rhombohedral NiBrF2 [R-3m, #166] by r2SCAN+U+rVV10 → net magnetic moment μ 0.5 μ_B/atom
hexagonal SrRh6Sb4 [P-6m2, #187] by DFT (r2SCAN) → imaginary part of the interband dielectric function at 0.5 eV 35, imaginary part of the interband dielectric function at 0.75 eV 29, imaginary part of the interband dielectric function at 1 eV 23, imaginary part of the interband dielectric function at 1.25 eV 25, imaginary part of the interband dielectric function at 1.5 eV 24, imaginary part of the interband dielectric function at 2 eV 21